Calculated properties

crystal; space group; case; theory; result; measured
Sb2Te3; R-3m; -; r2SCAN+D4; lowest optical phonon frequency at Γ (imaginary shown as negative) 47.12 cm^-1; -
ordered Ge0.75Si0.25; P-4m2; -; LDA; lowest optical phonon frequency at Γ (imaginary shown as negative) 88.75 cm^-1; -
GdV2Ge2; I4/mmm; -; PET-OMat-S (machine-learned potential); lowest optical phonon frequency at Γ (imaginary shown as negative) 122.6 cm^-1; -
intermetallic PdFe2Co; P-6m2; -; PET-OMat-S (machine-learned potential); lowest optical phonon frequency at Γ (imaginary shown as negative) 55.89 cm^-1; -
ordered GaP0.25As0.75; Amm2; -; GFN1-xTB (tight binding); lowest optical phonon frequency at Γ (imaginary shown as negative) 50.25 cm^-1; -
platinum lithium silicide (PtLiSi); F-43m; +1% equibiaxial strain in (001); MACE-MPA-0 (machine-learned potential); lowest optical phonon frequency at Γ (imaginary shown as negative) 233.5 cm^-1; -
ordered In0.25Ga0.75Se0.25S0.75; P3m1; uniaxially strained by -3% along [0001], zero transverse strain; PBE+D3(BJ); lowest optical phonon frequency at Γ (imaginary shown as negative) 27.08 cm^-1; -
Rh3Ag3Sb2; P4mm; -; MACE-MPA-0 (machine-learned potential); lowest optical phonon frequency at Γ (imaginary shown as negative) 56.28 cm^-1; -
ordered W0.5Mo0.5S0.5Te1.5; P3m1; -; rVV10; lowest optical phonon frequency at Γ (imaginary shown as negative) 22.18 cm^-1; -
rock-salt MgSe; Fm-3m; +1.5% uniaxial strain along [110]; r2SCAN; "lowest optical phonon frequency at Γ (imaginary shown as negative) 169.7 cm^-1; average ε∞ 5.760; long-wavelength refractive index n∞ averaged over polarisation directions 2.400"; "unstrained MgSe (rock salt, Fm-3m): refractive index 2.44 (at 589 nm); unstrained MgSe (rock-salt, Fm-3m): electronic permittivity 5.95"
gamma-InSe; -; uniaxially strained by +2.25% along [11-20], zero transverse strain; PET-MAD-S 1.6+D3(BJ) (machine-learned potential); lowest optical phonon frequency at Γ (imaginary shown as negative) 36.02 cm^-1; -
ordered In0.5Ga0.25Al0.25Sb; Cm; -; PBE; lowest optical phonon frequency at Γ (imaginary shown as negative) 34.81 cm^-1; -
delta′-LiAl3; Pm-3m; +2.25% shear strain between [001] and [110]; CHGNet 0.3.0 (machine-learned potential); lowest optical phonon frequency at Γ (imaginary shown as negative) 141.1 cm^-1; -
Sr2ZrHfO6; I4/m; -; PBE; lowest optical phonon frequency at Γ (imaginary shown as negative) -82.50 cm^-1; -
zinc-blende CdSe; F-43m; +2% equibiaxial strain in (001); MACE-MPA-0 (machine-learned potential); lowest optical phonon frequency at Γ (imaginary shown as negative) 139.7 cm^-1; -
ruthenium cobalt titanium silicide (RuCoTiSi6); I4mm; -; PET-OMat-S (machine-learned potential); lowest optical phonon frequency at Γ (imaginary shown as negative) 133.2 cm^-1; -
InGaTe2; -; sheet; PBE+D3; lowest optical phonon frequency at Γ (imaginary shown as negative) 37.34 cm^-1; -
H2CdO2; -; 2D sheet, -2% in-plane biaxial strain; PBEsol; lowest optical phonon frequency at Γ (imaginary shown as negative) 225.5 cm^-1; -
magnesium cadmium zinc oxide (Mg2CdZn3O6); Cm; -1.5% [001] uniaxial strain; PBEsol; lowest optical phonon frequency at Γ (imaginary shown as negative) 60.36 cm^-1; -
intermetallic AlCu; R-3m; -; PBE; lowest optical phonon frequency at Γ (imaginary shown as negative) 165.4 cm^-1; -
ordered MoS0.5Se1.5; -; 2D sheet, +2.25% in-plane biaxial strain; GFN1-xTB (tight binding); lowest optical phonon frequency at Γ (imaginary shown as negative) 88.25 cm^-1; -
yttrium aluminum nitride (YAl4N5); R-3m; -; PET-OMat-S (machine-learned potential); lowest optical phonon frequency at Γ (imaginary shown as negative) 105.3 cm^-1; -
lead strontium hafnium oxide (PbSrHf2O6); P-6m2; -; SevenNet-l3i5 (machine-learned potential); lowest optical phonon frequency at Γ (imaginary shown as negative) -175.6 cm^-1; -
barium zirconium tin oxide (Ba3ZrSn2O9); P4/mmm; -; MACE-MPA-0 (machine-learned potential); lowest optical phonon frequency at Γ (imaginary shown as negative) 69.02 cm^-1; -
indium gallium phosphide (InGa2P3); I-4m2; -3.6% [100] uniaxial strain; r2SCAN+D3(BJ); "lowest optical phonon frequency at Γ (imaginary shown as negative) 73.83 cm^-1; average ε∞ 9.437; long-wavelength refractive index n∞ averaged over polarisation directions 3.072"; -
TiSbSe2Te2; Pm; -; MACE-MPA-0 (machine-learned potential); lowest optical phonon frequency at Γ (imaginary shown as negative) 45.75 cm^-1; -
osmium tin selenide (OsSnSe); Pmn2_1; -; vdW-DF-cx; lowest optical phonon frequency at Γ (imaginary shown as negative) 83.62 cm^-1; -
intermetallic Ag4In7Sn; P-43m; -; LDA; lowest optical phonon frequency at Γ (imaginary shown as negative) 50.86 cm^-1; -
SrPbSn2O6; P4/mmm; -; SevenNet-0 (machine-learned potential); lowest optical phonon frequency at Γ (imaginary shown as negative) -92.22 cm^-1; -
ZnCd3S2Se2; P3m1; -; PBEsol; lowest optical phonon frequency at Γ (imaginary shown as negative) 29.86 cm^-1; -
alpha-GeTe; R3m; -; rev-vdW-DF2; lowest optical phonon frequency at Γ (imaginary shown as negative) 86.42 cm^-1; -
nickel chromium oxide (NiCrO4); Pnma; -; SevenNet-0 (machine-learned potential); lowest optical phonon frequency at Γ (imaginary shown as negative) 42.52 cm^-1; -